Task: estimate the HSE06 result for a substitutional Bi atom complexed with a substitutional Ga atom in diamond cubic silicon (remark: shallow levels aren't counted).
Answer: stable charge state for all Fermi levels in the gap 0 e

Q: What does HSE06 give for Zn on the Ga site in cubic gallium arsenide (remark: shallow levels aren't counted)?
A: The stable charge state for all Fermi levels in the gap is -1 e.